DFT results

tetragonal Ba2 Bi1 Pb1 S6 [P4/mmm] was studied in MACE-MPA-0 (machine-learned potential), where its min. optical phonon freq. at Γ (imag. as negative) equals -82.54 cm-1.